First-principles data

* YWN3 (Pm): r²SCAN rms vibrational amplitude of yttrium along a single axis at T = 0 K 0.034 Å, rms vibrational amplitude of tungsten along a single axis at T = 0 K 0.027 Å, rms vibrational amplitude of nitrogen along a single axis at T = 0 K 0.054 Å
* BaGeB2Se6 (P1): r²SCAN rms vibrational amplitude of barium along a single axis at T = 0 K 0.046 Å, rms vibrational amplitude of germanium along a single axis at T = 0 K 0.041 Å, rms vibrational amplitude of boron along a single axis at T = 0 K 0.060 Å, rms vibrational amplitude of selenium along a single axis at T = 0 K 0.043 Å
* MnAlCr2Se6 (R3): r²SCAN rms vibrational amplitude of manganese along a single axis at T = 0 K 0.046 Å, rms vibrational amplitude of aluminum along a single axis at T = 0 K 0.056 Å, rms vibrational amplitude of chromium along a single axis at T = 0 K 0.043 Å, rms vibrational amplitude of selenium along a single axis at T = 0 K 0.042 Å
* Ag2Ga2Se3S (C2): r²SCAN rms vibrational amplitude of silver along a single axis at T = 0 K 0.056 Å, rms vibrational amplitude of gallium along a single axis at T = 0 K 0.045 Å, rms vibrational amplitude of selenium along a single axis at T = 0 K 0.045 Å, rms vibrational amplitude of sulfur along a single axis at T = 0 K 0.053 Å
* ZnGa2Te3S (P1): r2SCAN+rVV10 rms vibrational amplitude of zinc along a single axis at T = 0 K 0.050 Å, rms vibrational amplitude of gallium along a single axis at T = 0 K 0.045 Å, rms vibrational amplitude of tellurium along a single axis at T = 0 K 0.040 Å, rms vibrational amplitude of sulfur along a single axis at T = 0 K 0.053 Å
* Cu2CdGeSe2S2 (C2): r²SCAN rms vibrational amplitude of copper along a single axis at T = 0 K 0.054 Å, rms vibrational amplitude of cadmium along a single axis at T = 0 K 0.046 Å, rms vibrational amplitude of germanium along a single axis at T = 0 K 0.041 Å, rms vibrational amplitude of selenium along a single axis at T = 0 K 0.043 Å, rms vibrational amplitude of sulfur along a single axis at T = 0 K 0.051 Å
* Co3N (P6322): r²SCAN rms vibrational amplitude of cobalt along a single axis at T = 0 K 0.040 Å, rms vibrational amplitude of nitrogen along a single axis at T = 0 K 0.052 Å
* potassium monophosphide (P2_12_12_1): r2SCAN+rVV10 rms vibrational amplitude of potassium along a single axis at T = 0 K 0.067 Å, rms vibrational amplitude of phosphorus along a single axis at T = 0 K 0.057 Å
* CdZn4Te4Se (Imm2): r2SCAN+rVV10 rms vibrational amplitude of cadmium along a single axis at T = 0 K 0.047 Å, rms vibrational amplitude of zinc along a single axis at T = 0 K 0.050 Å, rms vibrational amplitude of tellurium along a single axis at T = 0 K 0.040 Å, rms vibrational amplitude of selenium along a single axis at T = 0 K 0.044 Å
* YInBr6 (C2): r2SCAN+rVV10 rms vibrational amplitude of yttrium along a single axis at T = 0 K 0.047 Å, rms vibrational amplitude of indium along a single axis at T = 0 K 0.044 Å, rms vibrational amplitude of bromine along a single axis at T = 0 K 0.054 Å
* bismuth indate (R3c): r²SCAN rms vibrational amplitude of bismuth along a single axis at T = 0 K 0.032 Å, rms vibrational amplitude of indium along a single axis at T = 0 K 0.033 Å, rms vibrational amplitude of oxygen along a single axis at T = 0 K 0.059 Å
* BaGeAs2 (I-42d): r2SCAN+rVV10 rms vibrational amplitude of barium along a single axis at T = 0 K 0.044 Å, rms vibrational amplitude of germanium along a single axis at T = 0 K 0.043 Å, rms vibrational amplitude of arsenic along a single axis at T = 0 K 0.047 Å
* Na2PtF6 (P321): r²SCAN rms vibrational amplitude of sodium along a single axis at T = 0 K 0.067 Å, rms vibrational amplitude of platinum along a single axis at T = 0 K 0.036 Å, rms vibrational amplitude of fluorine along a single axis at T = 0 K 0.070 Å
* AgGaTe2 (R3m): r2SCAN+rVV10 rms vibrational amplitude of silver along a single axis at T = 0 K 0.056 Å, rms vibrational amplitude of gallium along a single axis at T = 0 K 0.050 Å, rms vibrational amplitude of tellurium along a single axis at T = 0 K 0.045 Å
* Li2ZnGeS4 (Pc): r²SCAN rms vibrational amplitude of lithium along a single axis at T = 0 K 0.092 Å, rms vibrational amplitude of zinc along a single axis at T = 0 K 0.049 Å, rms vibrational amplitude of germanium along a single axis at T = 0 K 0.042 Å, rms vibrational amplitude of sulfur along a single axis at T = 0 K 0.054 Å
* LiHSeO3 (P212121): r²SCAN rms vibrational amplitude of lithium along a single axis at T = 0 K 0.085 Å, rms vibrational amplitude of hydrogen along a single axis at T = 0 K 0.128 Å, rms vibrational amplitude of selenium along a single axis at T = 0 K 0.046 Å, rms vibrational amplitude of oxygen along a single axis at T = 0 K 0.071 Å
* HfGeS4 (Cmc2_1): r2SCAN+rVV10 rms vibrational amplitude of hafnium along a single axis at T = 0 K 0.031 Å, rms vibrational amplitude of germanium along a single axis at T = 0 K 0.042 Å, rms vibrational amplitude of sulfur along a single axis at T = 0 K 0.051 Å
* Ag2Al2Se3S (C2): r²SCAN rms vibrational amplitude of silver along a single axis at T = 0 K 0.055 Å, rms vibrational amplitude of aluminum along a single axis at T = 0 K 0.053 Å, rms vibrational amplitude of selenium along a single axis at T = 0 K 0.045 Å, rms vibrational amplitude of sulfur along a single axis at T = 0 K 0.054 Å
* InAlSeS2 (Cmc2_1): r2SCAN+rVV10 rms vibrational amplitude of indium along a single axis at T = 0 K 0.042 Å, rms vibrational amplitude of aluminum along a single axis at T = 0 K 0.053 Å, rms vibrational amplitude of selenium along a single axis at T = 0 K 0.044 Å, rms vibrational amplitude of sulfur along a single axis at T = 0 K 0.053 Å
* Mn2RuSi (F-43m): r²SCAN rms vibrational amplitude of manganese along a single axis at T = 0 K 0.040 Å, rms vibrational amplitude of ruthenium along a single axis at T = 0 K 0.036 Å, rms vibrational amplitude of silicon along a single axis at T = 0 K 0.049 Å
* Te2Se (P6_3mc): r2SCAN+rVV10 rms vibrational amplitude of tellurium along a single axis at T = 0 K 0.044 Å, rms vibrational amplitude of selenium along a single axis at T = 0 K 0.049 Å
* KH2PO3S (Cm): r²SCAN rms vibrational amplitude of potassium along a single axis at T = 0 K 0.068 Å, rms vibrational amplitude of hydrogen along a single axis at T = 0 K 0.124 Å, rms vibrational amplitude of phosphorus along a single axis at T = 0 K 0.048 Å, rms vibrational amplitude of oxygen along a single axis at T = 0 K 0.067 Å, rms vibrational amplitude of sulfur along a single axis at T = 0 K 0.062 Å
* SrRh2(P2O7)2 (P-1): r²SCAN rms vibrational amplitude of strontium along a single axis at T = 0 K 0.047 Å, rms vibrational amplitude of rhodium along a single axis at T = 0 K 0.030 Å, rms vibrational amplitude of phosphorus along a single axis at T = 0 K 0.039 Å, rms vibrational amplitude of oxygen along a single axis at T = 0 K 0.057 Å
* InSiTe3 (C2/m): r2SCAN+rVV10 rms vibrational amplitude of indium along a single axis at T = 0 K 0.045 Å, rms vibrational amplitude of silicon along a single axis at T = 0 K 0.051 Å, rms vibrational amplitude of tellurium along a single axis at T = 0 K 0.042 Å